Pt$_{5}$NbSi (P4/mmm); DFT-r2SCAN; energy of formation: -0.72 eV/atom
VAuS$_{2}$ (P$\bar{6}$m2), (0001) facet; DFT-PBE; surface energy: 0.92 J/m2